Calculated properties

We ran r2SCAN on Zr2W2N3 (C2/m) (-1.6% [100] uniaxial strain) and found that its mean density of states in a window of roughly ±0.2 eV centred on EF is 0.246 states/eV per atom, its strain energy is 3.214 meV per atom and its uniaxial stress (+ tensile, − compressive) is -5.269 GPa.
We ran HSE06 on PtSiS (Pca21) and found that its calculated energy gap is 1.89 eV.